DFT results

1. cubic antiperovskite Ba₃SbN (#221), (211)-oriented surface: DFT-r2SCAN surface energy 0.5 J/m²
2. Y2Al3Si (Pmm2), (111) surface: DFT-r2SCAN surface energy 1.1 J/m²
3. Cu2ZnSiTe2S2 (C2), (11-1) surface: DFT-r2SCAN surface energy 0.3 J/m²
4. Al1 F1 O1 (#62), (100)-oriented surface: DFT-r2SCAN surface energy 0.5 J/m²
5. strontium magnesium tin oxide (Sr₂₃MgSn₄O₃₂) (#65), (110)-oriented surface: DFT-r2SCAN surface energy 0.6 J/m²
6. hafnium tantalum selenide (HfTaSe₄) (#12), (100)-oriented surface: r²SCAN+rVV10 surface energy 0.2 J/m²
7. B2 Ba1 Hf1 O6 (#167), (0001)-oriented surface: DFT-r2SCAN (remark: may be polar) surface energy 1.8 J/m²
8. sodium strontium iron fluoride (NaSrFeF₆) (#19), (010)-oriented surface: r²SCAN+U surface energy 0.5 J/m²
9. titanium selenide (TiSe₅) (#63), (041)-oriented surface: r²SCAN+rVV10 surface energy 0.2 J/m²
10. strontium magnesium germanide (Sr₃Mg₄Ge₄) (#71), (011)-oriented surface: DFT-r2SCAN surface energy 0.8 J/m²
11. In3Te2 (R-3m), (01-15) surface: RPBE surface energy 0.1 J/m²
12. titanium molybdenum boride (TiMoB₂) (#38), (013)-oriented surface: DFT-r2SCAN surface energy 3.6 J/m²
13. scandium molybdenum nitride (Sc₃MoN₄) (#12), (311̄)-oriented surface: DFT-r2SCAN surface energy 1.4 J/m²
14. Ba1 C2 Ca1 O6 (#11), (012)-oriented surface: r²SCAN+rVV10 surface energy 0.5 J/m²
15. lanthanum zinc oxide (La₄Zn₂O) (#227), (111)-oriented surface: r²SCAN+rVV10 surface energy 1.1 J/m²
16. lithium molybdenum nitride (LiMoN₂) (#160), (101̄4)-oriented surface: DFT-r2SCAN surface energy 1.1 J/m²
17. lanthanum nickel platinum oxide (La₂NiPtO₆) (#14), (113̄)-oriented surface: DFT-r2SCAN surface energy 1.5 J/m²
18. NaMoN2 (Pbca), (010) surface: DFT-r2SCAN surface energy 0.8 J/m²
19. Hf-Au-Al compound Hf₂AuAl₃ (#166), (123̄2)-oriented surface: DFT-r2SCAN surface energy 1.9 J/m²
20. LiScGeO4 (Pnma), (010) surface: DFT-r2SCAN (remark: may be polar) surface energy 1.4 J/m²
21. Ag2 Ga2 S3 Te1 (#5), (111̄)-oriented surface: DFT-r2SCAN surface energy 0.4 J/m²
22. Sc6ZnTe2 (P-62m), (11-20) surface: r²SCAN+rVV10 surface energy 1.2 J/m²
23. Er-Cu-Ag compound ErCu₄Ag (#216), (110)-oriented surface: r²SCAN+rVV10 surface energy 1.9 J/m²
24. Ruddlesden-Popper Ba2PbO4 (I4/mmm), (100) surface: r²SCAN+rVV10 surface energy 0.9 J/m²